Relaxed structures from a DFT study of these cases:
- an N vacancy with added 2 H near the interface of Al2O3 on GaN(0001)
- an N vacancy near the interface of Al2O3 on GaN(0001)

They can include metastable forms and reference structures, such as a clean host or a free molecule. Learned potentials proposed many of the starting structures, and made any amorphous part.

A periodic cell (Al52Ga75H6N74O79, charge +1), relaxed in r2SCAN:
286
Lattice="11.4785 0 0 -0.4415 11.47 0 -0.3313 -0.3754 23.6772" pbc="T T T"
N 7.87 5.495 0.034
N 0.8 10.082 0.033
N 8.749 2.452 0.101
N 2.537 3.998 0.073
N 10.959 4.785 0.118
N 6.972 8.552 0.149
N 6.554 0.165 0.225
N 0.339 1.679 0.171
N 4.761 6.265 0.152
N 1.691 7.059 0.242
N 3.917 9.36 0.181
N 10.051 7.83 0.293
N 9.161 10.884 0.285
Ga 5.173 1.474 0.649
Ga 2.165 2.177 0.665
Ga 7.37 3.734 0.659
Ga 4.334 4.465 0.717
Ga 2.553 10.616 0.729
Ga 8.311 0.731 0.846
Ga 10.483 3.005 0.75
Ga 1.232 5.239 0.78
Ga 9.583 6.002 0.797
Ga 6.567 6.748 0.759
Ga 3.491 7.569 0.798
Ga 0.349 8.353 0.826
Ga 5.678 9.823 0.821
Ga 10.973 11.33 0.786
Ga 8.691 9.081 0.883
N 5.204 1.43 2.643
N 2.122 2.168 2.634
N 10.517 2.97 2.708
N 7.424 3.725 2.662
N 4.349 4.487 2.677
N 1.249 5.25 2.729
N 6.549 6.786 2.723
N 3.446 7.556 2.739
N 2.551 10.602 2.697
N 10.963 11.365 2.732
N 8.302 0.692 2.778
N 9.627 6.012 2.752
N 0.363 8.324 2.765
N 8.734 9.088 2.809
N 5.657 9.848 2.762
Ga 3.454 0.913 3.303
Ga 0.359 1.689 3.327
Ga 5.673 3.199 3.293
Ga 2.591 3.942 3.262
Ga 4.779 6.276 3.322
Ga 6.523 0.178 3.358
Ga 8.748 2.483 3.366
Ga 10.958 4.745 3.363
Ga 7.853 5.495 3.351
Ga 1.685 7.037 3.366
Ga 10.067 7.801 3.385
Ga 6.968 8.565 3.399
Ga 3.879 9.344 3.365
Ga 0.806 10.106 3.393
Ga 9.19 10.88 3.392
N 2.64 3.895 5.2
N 6.535 0.171 5.313
N 3.46 0.887 5.269
N 0.345 1.687 5.295
N 8.776 2.472 5.333
N 5.702 3.194 5.259
N 10.97 4.756 5.336
N 7.86 5.515 5.311
N 4.772 6.3 5.284
N 1.665 7.027 5.328
N 10.067 7.807 5.343
N 6.976 8.586 5.346
N 3.872 9.329 5.327
N 0.79 10.1 5.345
N 9.194 10.878 5.345
Ga 4.411 4.493 5.818
Ga 5.205 1.435 5.931
Ga 2.122 2.116 5.869
Ga 7.439 3.732 5.949
Ga 1.296 5.208 5.872
Ga 6.539 6.799 5.943
Ga 11.393 -0.086 5.988
Ga 8.303 0.682 5.955
Ga 10.538 2.98 5.984
Ga 9.621 6.026 5.96
Ga 3.424 7.546 5.95
Ga 0.346 8.315 5.978
Ga 8.749 9.094 5.973
Ga 5.639 9.862 5.951
Ga 2.555 10.604 5.97
Ga 2.425 4.134 7.704
N 4.323 4.513 7.803
N 8.295 0.688 7.912
N 5.173 1.455 7.881
N 2.103 2.222 7.879
N 7.405 3.747 7.905
N 9.546 6.058 7.918
N 6.496 6.829 7.893
N 3.357 7.552 7.918
N 0.312 8.362 7.94
N 8.749 9.112 7.927
N 5.614 9.883 7.902
N 2.526 10.648 7.926
N -0.083 -0.046 7.952
N 10.543 3.027 7.966
Ga 6.507 0.209 8.547
Ga 8.73 2.464 8.549
Ga 5.612 3.236 8.493
Ga 4.728 6.291 8.49
Ga 6.962 8.628 8.517
Ga 3.85 9.376 8.545
Ga 3.422 0.966 8.575
Ga 0.366 1.719 8.638
Ga 7.782 5.545 8.562
H 0.649 5.77 8.641
Ga 10.036 7.816 8.601
Ga 0.775 10.137 8.617
Ga 9.189 10.9 8.583
Ga 10.722 4.797 8.719
Ga 1.622 7.206 8.698
H 2.765 3.768 9.732
N 5.618 3.271 10.421
N 4.766 6.328 10.417
N 6.979 8.679 10.448
N 6.477 0.259 10.492
N 3.386 0.942 10.536
N 8.733 2.455 10.484
N 7.795 5.545 10.527
N 3.845 9.382 10.484
N 9.209 10.896 10.53
N 0.345 1.649 10.643
N 1.696 7.058 10.639
N 10.061 7.759 10.557
N 0.792 10.031 10.582
N 2.602 3.973 10.715
N 10.825 4.737 10.653
Ga 1.176 5.246 11.048
Ga 7.386 3.723 11.057
Ga 4.431 4.586 11.138
Ga 6.502 6.891 11.08
Ga 3.499 7.605 11.125
Ga 8.759 9.123 11.107
Ga 5.626 9.937 11.068
Ga 8.264 0.672 11.183
Ga 5.145 1.531 11.164
Ga 10.454 2.906 11.2
Ga 2.533 10.62 11.212
Ga 2.106 2.155 11.308
Ga 9.494 6.045 11.329
Ga 0.312 8.269 11.307
Ga -0.525 11.275 11.31
H 8.291 0.611 12.716
O 6.58 7.41 12.841
O 4.8 1.947 12.928
O 7.309 3.374 12.877
O 1.103 5.029 12.869
O 3.886 7.519 12.914
O 9.072 8.972 12.932
O 5.327 10.012 12.881
O 4.798 4.801 12.96
O 1.804 2.436 13.116
O 10.377 2.993 13.119
O -0.254 10.715 13.101
O 2.55 10.86 13.092
O 9.008 6.142 13.164
O 0.213 7.858 13.193
Al 8.133 7.692 13.688
Al 5.597 3.302 13.766
Al 0.478 3.605 13.839
Al 5.298 8.403 13.827
Al 8.699 2.909 13.916
Al 4.16 10.912 13.944
Al 4.031 6.085 13.952
Al 0.834 6.385 13.972
Al 10.561 9.213 14.101
Al 1.123 11.161 14.32
Al 2.804 2.415 14.604
O 8.638 1.329 14.759
O -0.303 5.231 14.838
O 2.428 6.204 14.781
Al 9.324 5.747 14.946
O 6.963 8.637 14.869
O 5.518 0.493 15.017
O 4.11 3.593 15.011
O 4.245 9.438 14.98
O 5.085 6.88 15.082
O 9.643 7.637 15.117
O 3.024 0.747 15.242
O 0.401 0.803 15.185
O 6.655 2.984 15.232
O 8.969 4.025 15.206
O 0.704 9.645 15.241
O 9.433 10.255 15.232
Al 10.129 0.511 15.382
O 1.332 3.172 15.411
Al 7.013 1.175 15.607
O 7.521 5.951 15.669
Al 7.954 9.653 15.968
Al 6.502 7.331 16.15
Al 7.453 4.229 16.31
Al 4.49 0.845 16.516
Al 2.413 6.499 16.532
Al -0.168 5.057 16.647
O 7.24 11.105 16.574
Al 0.597 1.973 16.666
Al 4.34 3.968 16.743
Al 4.064 9.165 16.671
O 10.305 1.435 16.863
O 0.737 6.489 16.905
O 2.576 8.227 16.851
Al 0.975 9.127 16.901
O 9.724 5.832 16.968
Al 9.621 7.619 17.041
O 7.967 8.278 17.098
O 6.135 1.453 17.219
O 3.796 2.373 17.286
O 5.917 4.53 17.379
O 3.228 5.221 17.427
O 5.323 8.067 17.362
O 10.769 8.912 17.444
O -0.047 3.549 17.532
O 3.971 10.759 17.468
O 8.495 3.828 17.789
Al 9.553 2.47 18.048
Al 7.135 0.386 18.097
O 1.496 1.399 18.134
O 1.557 9.868 18.483
Al 9.056 5.369 18.708
O 8.482 1.202 18.779
Al 3.292 2.326 18.98
O 9.698 7.231 19.009
Al 5.07 7.684 19.076
Al 10.266 9.31 19.129
Al 1.525 -0.016 19.221
Al 5.89 4.644 19.211
O 5.9 10.801 19.259
O -0.634 11.024 19.32
Al 0.301 3.47 19.403
O 2.126 3.683 19.354
Al 2.923 5.325 19.381
O 4.645 6.017 19.435
O 3.743 8.817 19.43
O 8.675 10.13 19.352
Al 4.087 10.657 19.365
O 10.555 2.198 19.523
O 10.701 4.966 19.466
O 1.672 6.648 19.458
O 3.391 0.608 19.605
Al 9.855 0.502 19.684
O 4.802 3.275 19.668
O 7.532 5.221 19.71
Al 1.942 8.452 19.654
Al -0.193 6.673 19.822
O 6.505 8.097 19.937
Al 7.109 9.694 19.867
O 0.116 8.509 20.083
O 1.58 -0.279 21.143
O 6.736 2.081 21.329
O 0.535 3.623 21.318
O 3.041 5.14 21.303
O 3.982 10.624 21.323
O 9.324 0.626 21.418
O 3.405 2.287 21.548
Al 5.244 2.934 21.545
O 5.809 4.767 21.524
O 2.042 8.651 21.474
O 8.962 3.858 21.578
Al 7.605 5.133 21.647
O 10.791 6.325 21.564
O 7.239 9.762 21.638
Al 3.169 0.456 21.668
O 8.026 6.921 21.728
O 4.836 7.646 21.738
O 10.024 9.263 21.739
Al 0.476 9.59 21.762
Al 8.35 2.13 21.886
Al 2.236 3.643 21.86
Al 10.606 4.524 21.91
Al 6.637 8.071 21.885
Al 4.483 5.899 21.965
Al 3.67 9.005 22.003
Al 9.631 7.527 22.143
Al 8.763 10.476 22.143
H -0.027 1.278 22.827
H 6.266 -0.247 22.881
H 1.352 6.715 22.899
N 3.105 0.5 23.639
N 5.276 2.856 23.634

A periodic cell (Al52Ga75H6N74O79, charge +3), relaxed in r2SCAN:
286
Lattice="11.4785 0 0 -0.4415 11.47 0 -0.3313 -0.3754 23.6772" pbc="T T T"
N 7.847 5.491 0.037
N 0.79 10.085 0.04
N 8.731 2.452 0.107
N 2.523 3.999 0.073
N 10.944 4.78 0.122
N 6.534 0.168 0.231
N 0.332 1.679 0.184
N 4.747 6.259 0.162
N 6.955 8.552 0.152
N 3.9 9.365 0.181
N 1.678 7.056 0.26
N 10.032 7.831 0.297
N 9.15 10.889 0.287
Ga 5.154 1.477 0.655
Ga 2.155 2.183 0.668
Ga 10.466 2.996 0.737
Ga 7.348 3.731 0.653
Ga 4.315 4.462 0.719
Ga 2.541 10.621 0.729
Ga 8.292 0.728 0.838
Ga 1.218 5.231 0.769
Ga 9.56 6 0.771
Ga 6.551 6.749 0.754
Ga 3.488 7.574 0.784
Ga 0.33 8.358 0.808
Ga 5.663 9.825 0.811
Ga 10.961 11.33 0.785
Ga 8.672 9.087 0.87
N 5.18 1.434 2.666
N 2.109 2.184 2.663
N 10.497 2.953 2.709
N 7.397 3.721 2.671
N 4.319 4.487 2.703
N 9.599 6.009 2.736
N 6.533 6.787 2.727
N 3.454 7.566 2.733
N 2.535 10.614 2.715
N 10.953 11.369 2.744
N 8.284 0.684 2.776
N 1.228 5.248 2.756
N 0.345 8.329 2.76
N 8.718 9.092 2.803
N 5.645 9.852 2.76
Ga 3.433 0.924 3.324
Ga 0.352 1.688 3.335
Ga 8.718 2.473 3.347
Ga 5.647 3.203 3.306
Ga 2.577 3.944 3.277
Ga 10.906 4.732 3.304
Ga 7.829 5.49 3.334
Ga 4.771 6.272 3.325
Ga 1.693 7.064 3.289
Ga 10.04 7.796 3.344
Ga 6.506 0.178 3.35
Ga 6.954 8.569 3.386
Ga 3.873 9.359 3.353
Ga 0.792 10.109 3.385
Ga 9.176 10.881 3.379
N 6.517 0.174 5.313
N 3.415 0.928 5.311
N 0.351 1.685 5.321
N 8.743 2.459 5.322
N 5.649 3.214 5.286
N 2.573 3.956 5.311
N 10.928 4.734 5.323
N 7.849 5.504 5.301
N 4.771 6.29 5.296
N 1.697 7.037 5.273
N 10.046 7.785 5.311
N 6.971 8.59 5.342
N 3.86 9.352 5.327
N 9.191 10.876 5.346
N 0.775 10.071 5.367
Ga 1.234 5.248 5.565
Ga 8.286 0.668 5.943
Ga 5.19 1.438 5.924
Ga 10.5 2.942 5.947
Ga 7.412 3.727 5.931
Ga 4.36 4.507 5.89
Ga 9.594 6.017 5.933
Ga 6.546 6.799 5.92
Ga 3.455 7.562 5.925
Ga 0.33 8.259 5.871
Ga 5.635 9.864 5.945
Ga 2.1 2.179 5.957
Ga 8.749 9.089 5.953
Ga 2.538 10.619 5.956
Ga 10.948 11.373 5.971
N 0.374 7.939 7.835
N 8.292 0.65 7.906
N 5.186 1.457 7.879
N 10.501 2.966 7.926
N 7.416 3.74 7.891
N 4.318 4.529 7.866
N 9.603 6.02 7.901
N 6.563 6.828 7.873
N 3.413 7.552 7.884
N 8.803 9.09 7.917
N 5.617 9.868 7.9
N 2.531 10.668 7.931
N -0.084 -0.034 7.953
N 2.085 2.297 7.969
H 0.97 8.728 8.091
Ga 2.488 4.157 8.287
Ga 6.506 0.186 8.549
Ga 8.694 2.419 8.544
Ga 5.64 3.23 8.49
Ga 4.806 6.324 8.471
Ga 6.991 8.629 8.509
Ga 3.464 1.012 8.592
Ga 7.805 5.526 8.56
Ga 1.785 6.769 8.585
Ga 10.044 7.772 8.611
Ga 3.855 9.355 8.55
Ga 9.187 10.879 8.597
Ga 0.329 1.751 8.658
Ga 10.647 4.681 8.687
Ga 0.863 10.517 8.809
N 5.666 3.24 10.404
N 4.812 6.342 10.388
N 7.003 8.678 10.437
N 6.487 0.244 10.489
N 3.406 0.902 10.533
N 8.753 2.438 10.473
N 7.819 5.534 10.518
N 1.702 7.012 10.538
N 10.077 7.75 10.542
N 3.853 9.359 10.478
N 9.222 10.885 10.536
N 0.34 1.627 10.642
N 10.842 4.725 10.575
N 0.804 10.039 10.624
N 2.646 3.982 10.885
Ga 1.15 5.254 11.032
Ga 7.419 3.71 11.059
Ga 4.524 4.592 11.065
Ga 6.534 6.896 11.085
Ga 3.507 7.577 11.097
Ga 8.771 9.114 11.12
Ga 5.639 9.922 11.072
Ga 8.267 0.659 11.193
Ga 5.168 1.517 11.172
Ga 10.459 2.89 11.213
Ga 2.112 2.094 11.271
Ga 9.505 6.045 11.334
Ga 0.337 8.225 11.267
Ga 2.583 10.587 11.265
Ga -0.552 11.27 11.382
H 2.626 4.053 11.92
H 8.306 0.594 12.722
O 1.036 5.037 12.85
O 6.603 7.411 12.837
O 4.794 1.934 12.918
O 7.315 3.353 12.862
O 4.816 4.787 12.917
O 3.901 7.51 12.881
O 9.092 8.96 12.929
O 5.321 10.018 12.873
O 1.811 2.437 13.082
O 10.371 2.999 13.106
O 0.241 7.844 13.143
O -0.248 10.717 13.13
O 2.552 10.832 13.106
O 9.036 6.131 13.154
Al 8.151 7.685 13.706
Al 5.599 3.289 13.76
Al 5.31 8.411 13.828
Al 8.685 2.904 13.933
Al 0.466 3.607 13.854
Al 4.065 6.078 13.92
Al 0.839 6.39 13.984
Al 4.163 10.923 13.966
Al 10.567 9.201 14.124
Al 1.134 11.125 14.372
Al 2.813 2.385 14.581
O 2.457 6.175 14.734
O 8.653 1.318 14.754
O -0.281 5.217 14.853
O 6.97 8.643 14.86
O 5.538 0.503 15.017
O 4.119 3.577 14.984
Al 9.345 5.74 14.958
O 4.267 9.444 14.98
O 5.095 6.881 15.064
O 9.647 7.635 15.103
O 3.053 0.713 15.214
O 0.427 0.77 15.239
O 6.679 2.982 15.21
O 8.972 4.029 15.202
O 0.694 9.578 15.233
O 9.435 10.26 15.237
Al 10.146 0.517 15.41
O 1.354 3.144 15.378
Al 7.032 1.175 15.614
O 7.536 5.964 15.66
Al 7.952 9.662 15.967
Al 6.506 7.337 16.149
Al 7.447 4.239 16.299
Al 4.511 0.851 16.521
Al 2.464 6.522 16.48
O 7.245 11.112 16.583
Al 0.615 2.014 16.683
Al 4.321 3.966 16.724
Al -0.121 5.137 16.667
Al 4.091 9.186 16.676
O 10.308 1.532 16.84
O 0.749 6.643 16.766
O 2.633 8.229 16.835
Al 0.96 8.992 16.888
O 9.748 5.844 16.968
Al 9.598 7.624 17.056
O 7.954 8.284 17.092
O 6.147 1.47 17.218
O 3.787 2.369 17.265
O 5.899 4.534 17.351
O 3.189 5.211 17.399
O 5.333 8.068 17.361
O 10.738 8.915 17.443
O 0.076 3.634 17.531
O 3.99 10.772 17.476
O 8.486 3.85 17.781
Al 7.12 0.381 18.105
O 1.511 1.417 18.148
Al 9.495 2.469 18.06
O 1.536 9.828 18.459
Al 9.045 5.376 18.719
O 8.472 1.191 18.784
Al 3.265 2.313 18.96
O 9.674 7.219 19.014
Al 5.063 7.682 19.074
Al 10.271 9.338 19.12
Al 1.535 -0.035 19.197
Al 5.871 4.638 19.188
O 5.899 10.798 19.271
O -0.633 11.047 19.299
Al 0.302 3.484 19.396
O 2.133 3.683 19.388
Al 2.905 5.331 19.377
O 4.626 6.012 19.412
O 1.635 6.645 19.421
O 3.737 8.816 19.44
O 8.679 10.136 19.374
Al 4.09 10.655 19.38
O 10.543 2.222 19.494
O 10.683 4.968 19.483
O 3.385 0.597 19.604
Al 9.86 0.516 19.692
O 4.795 3.263 19.654
O 7.508 5.215 19.707
Al 1.929 8.448 19.651
Al -0.221 6.68 19.843
O 6.494 8.096 19.943
Al 7.11 9.69 19.874
O 0.094 8.513 20.09
O 1.574 -0.294 21.137
O 6.718 2.072 21.341
O 0.519 3.616 21.321
O 3.018 5.16 21.307
O 3.973 10.623 21.334
O 9.327 0.638 21.424
Al 5.227 2.929 21.526
O 5.785 4.76 21.529
O 2.026 8.631 21.476
O 3.4 2.284 21.557
O 8.942 3.858 21.582
Al 7.582 5.128 21.635
O 10.779 6.328 21.582
O 7.233 9.759 21.646
Al 3.156 0.454 21.665
O 8.009 6.914 21.733
O 4.824 7.638 21.746
Al 2.226 3.644 21.838
O 10.019 9.265 21.758
Al 0.466 9.585 21.76
Al 8.334 2.131 21.889
Al 10.59 4.521 21.899
Al 6.623 8.068 21.881
Al 4.468 5.895 21.97
Al 3.656 8.999 21.995
Al 9.612 7.532 22.143
Al 8.757 10.482 22.139
H -0.024 1.276 22.839
H 6.239 -0.237 22.886
H 1.341 6.704 22.915
N 3.087 0.503 23.651
N 5.257 2.854 23.651

A periodic cell (Al52Ga75H6N74O79, charge +3), relaxed in r2SCAN:
286
Lattice="11.4785 0 0 -0.4415 11.47 0 -0.3313 -0.3754 23.6772" pbc="T T T"
N 7.844 5.493 0.042
N 0.787 10.088 0.045
N 8.724 2.455 0.112
N 2.518 4.002 0.066
N 10.936 4.783 0.117
N 6.529 0.17 0.239
N 0.324 1.683 0.186
N 4.744 6.263 0.165
N 6.951 8.554 0.158
N 3.896 9.366 0.187
N 1.674 7.063 0.254
N 10.028 7.833 0.301
N 9.144 10.893 0.29
Ga 5.149 1.479 0.659
Ga 2.149 2.188 0.665
Ga 10.459 3.003 0.739
Ga 7.341 3.734 0.659
Ga 4.311 4.464 0.715
Ga 2.537 10.623 0.733
Ga 8.287 0.731 0.843
Ga 1.212 5.237 0.757
Ga 9.556 6.002 0.776
Ga 6.548 6.75 0.76
Ga 3.483 7.574 0.788
Ga 0.326 8.36 0.812
Ga 5.659 9.827 0.817
Ga 10.956 11.333 0.784
Ga 8.668 9.09 0.873
N 5.173 1.435 2.675
N 2.099 2.189 2.662
N 10.485 2.964 2.709
N 7.385 3.724 2.678
N 4.316 4.489 2.694
N 1.216 5.258 2.734
N 9.593 6.011 2.742
N 6.527 6.787 2.733
N 3.446 7.566 2.738
N 2.531 10.616 2.722
N 10.945 11.37 2.743
N 8.277 0.688 2.784
N 0.338 8.332 2.765
N 8.711 9.094 2.807
N 5.639 9.853 2.768
Ga 3.422 0.93 3.322
Ga 0.335 1.694 3.321
Ga 5.634 3.207 3.313
Ga 2.565 3.963 3.261
Ga 10.909 4.74 3.312
Ga 7.824 5.491 3.342
Ga 4.764 6.27 3.327
Ga 1.683 7.059 3.295
Ga 10.033 7.798 3.347
Ga 6.499 0.179 3.355
Ga 8.709 2.48 3.352
Ga 6.948 8.568 3.391
Ga 3.867 9.356 3.355
Ga 0.785 10.112 3.383
Ga 9.169 10.882 3.381
N 6.508 0.173 5.325
N 3.394 0.937 5.328
N 0.321 1.693 5.303
N 8.726 2.467 5.328
N 5.629 3.21 5.298
N 2.562 3.98 5.259
N 10.928 4.743 5.331
N 7.841 5.502 5.312
N 4.763 6.283 5.297
N 1.684 7.041 5.278
N 10.035 7.789 5.315
N 6.964 8.587 5.35
N 3.855 9.351 5.334
N 9.184 10.878 5.349
N 0.77 10.079 5.37
Ga 1.233 5.254 5.631
Ga 8.284 0.675 5.94
Ga 5.176 1.435 5.922
Ga 2.068 2.225 5.881
Ga 7.389 3.729 5.944
Ga 4.327 4.501 5.904
Ga 9.588 6.02 5.942
Ga 6.533 6.793 5.928
Ga 3.446 7.551 5.922
Ga 0.319 8.265 5.869
Ga 5.631 9.86 5.949
Ga 2.532 10.619 5.945
Ga 11.384 -0.088 5.963
Ga 10.482 2.956 5.952
Ga 8.74 9.091 5.957
N 1.899 2.494 7.849
N 0.372 7.996 7.838
N 8.318 0.661 7.909
N 5.204 1.429 7.895
N 10.474 2.99 7.933
N 7.38 3.736 7.908
N 4.285 4.508 7.857
N 9.6 6.031 7.91
N 6.551 6.819 7.883
N 3.402 7.508 7.881
N 8.793 9.096 7.923
N 5.615 9.86 7.913
N 2.527 10.581 7.94
N -0.077 -0.029 7.951
H 1.026 8.752 8.044
H 2.772 2.111 8.202
Ga 5.602 3.236 8.527
Ga 2.48 4.258 8.537
Ga 4.799 6.285 8.482
Ga 6.992 8.611 8.524
Ga 6.583 0.161 8.563
Ga 8.682 2.444 8.558
Ga 7.805 5.524 8.57
Ga 1.731 6.756 8.576
Ga 10.042 7.784 8.617
Ga 3.876 9.244 8.559
Ga 9.196 10.875 8.606
Ga 0.269 1.754 8.672
Ga 10.691 4.714 8.695
Ga 3.8 0.583 8.786
Ga 0.835 10.495 8.828
N 5.621 3.243 10.441
N 4.787 6.312 10.401
N 6.991 8.667 10.45
N 6.479 0.24 10.504
N 8.736 2.446 10.488
N 2.589 3.982 10.483
N 7.814 5.534 10.526
N 1.692 7.003 10.547
N 10.066 7.753 10.544
N 3.846 9.356 10.484
N 9.222 10.887 10.544
N 3.413 0.882 10.591
N 0.341 1.635 10.634
N 10.86 4.738 10.593
N 0.792 10.034 10.641
Ga 7.387 3.722 11.07
Ga 4.377 4.556 11.085
Ga 1.219 5.205 11.063
Ga 6.507 6.871 11.098
Ga 3.49 7.56 11.102
Ga 8.764 9.111 11.129
Ga 5.634 9.91 11.094
Ga 8.273 0.664 11.207
Ga 5.185 1.528 11.238
Ga 2.122 2.222 11.203
Ga 10.455 2.91 11.211
Ga 9.51 6.039 11.335
Ga 0.33 8.201 11.271
Ga 2.554 10.549 11.318
Ga -0.548 11.283 11.399
H 8.288 0.584 12.735
O 6.59 7.409 12.843
O 7.308 3.351 12.873
O 4.784 4.784 12.91
O 1.092 5.028 12.864
O 3.889 7.514 12.888
O 9.082 8.959 12.937
O 5.298 10.025 12.887
O 4.761 1.95 12.97
O 1.844 2.452 13.02
O 10.39 3.001 13.107
O 0.232 7.836 13.147
O -0.253 10.716 13.142
O 2.54 10.792 13.137
O 9.034 6.132 13.157
Al 8.14 7.681 13.71
Al 5.604 3.316 13.778
Al 0.513 3.593 13.832
Al 5.297 8.41 13.838
Al 8.7 2.912 13.936
Al 4.051 6.074 13.923
Al 0.851 6.387 13.979
Al 4.144 10.925 14.006
Al 10.559 9.192 14.133
Al 1.13 11.103 14.39
Al 2.873 2.374 14.502
O 8.666 1.324 14.755
O 2.456 6.187 14.753
O -0.263 5.229 14.859
O 6.963 8.645 14.864
O 5.562 0.498 15.028
O 4.136 3.59 14.993
Al 9.357 5.747 14.959
O 4.267 9.44 15.001
O 5.091 6.874 15.066
O 9.639 7.642 15.108
O 3.092 0.703 15.186
O 6.687 2.987 15.22
O 8.976 4.04 15.201
O 0.688 9.552 15.239
O 9.435 10.266 15.241
O 0.446 0.752 15.259
O 1.4 3.11 15.336
Al 10.16 0.522 15.417
Al 7.048 1.182 15.62
O 7.537 5.971 15.664
Al 7.951 9.665 15.966
Al 6.499 7.339 16.153
Al 7.451 4.248 16.301
Al 4.528 0.86 16.527
Al 2.473 6.532 16.491
O 7.258 11.118 16.589
Al 0.648 2.033 16.669
Al 4.316 3.97 16.731
Al -0.107 5.171 16.672
Al 4.095 9.194 16.697
O 10.326 1.573 16.824
O 0.749 6.696 16.773
O 2.647 8.231 16.855
Al 0.947 8.939 16.89
O 9.754 5.851 16.968
Al 9.582 7.628 17.068
O 7.944 8.291 17.098
O 6.161 1.478 17.225
O 3.797 2.369 17.273
O 5.898 4.54 17.355
O 3.181 5.213 17.409
O 5.334 8.067 17.37
O 10.721 8.92 17.448
O 0.144 3.667 17.515
O 3.999 10.784 17.488
O 8.49 3.856 17.781
Al 7.124 0.38 18.109
O 1.522 1.424 18.149
Al 9.488 2.467 18.055
O 1.527 9.817 18.457
Al 9.046 5.377 18.723
O 8.48 1.189 18.783
Al 3.268 2.311 18.965
O 9.665 7.212 19.018
Al 5.064 7.684 19.082
Al 10.277 9.353 19.122
Al 1.541 -0.037 19.188
Al 5.871 4.638 19.191
O 5.906 10.8 19.279
O -0.629 11.059 19.296
Al 0.313 3.491 19.383
O 2.144 3.682 19.408
Al 2.905 5.335 19.385
O 4.626 6.014 19.418
O 1.631 6.648 19.425
O 3.739 8.821 19.448
O 8.685 10.141 19.39
Al 4.097 10.658 19.391
O 10.548 2.234 19.477
O 10.688 4.969 19.476
O 3.385 0.594 19.61
Al 9.868 0.528 19.698
O 4.8 3.262 19.659
O 7.508 5.214 19.711
Al 1.928 8.451 19.654
Al -0.227 6.683 19.846
Al 7.115 9.689 19.88
O 6.495 8.097 19.95
O 0.088 8.515 20.094
O 1.573 -0.295 21.138
O 6.716 2.066 21.344
O 0.514 3.616 21.318
O 3.016 5.166 21.312
O 3.974 10.625 21.343
O 9.332 0.647 21.428
Al 5.226 2.928 21.528
O 5.784 4.76 21.536
O 2.024 8.633 21.479
O 3.401 2.283 21.56
O 8.937 3.857 21.582
Al 7.579 5.13 21.639
O 10.771 6.327 21.581
Al 3.153 0.455 21.667
O 8.006 6.916 21.74
O 4.822 7.642 21.75
O 7.232 9.762 21.653
Al 2.224 3.644 21.828
O 10.018 9.269 21.767
Al 0.464 9.587 21.765
Al 8.329 2.133 21.895
Al 10.586 4.519 21.896
Al 6.621 8.071 21.888
Al 4.467 5.897 21.974
Al 3.653 9 22
Al 9.609 7.534 22.147
Al 8.756 10.487 22.141
H -0.034 1.282 22.841
H 6.233 -0.235 22.894
H 1.341 6.72 22.91
N 3.083 0.505 23.655
N 5.254 2.854 23.653
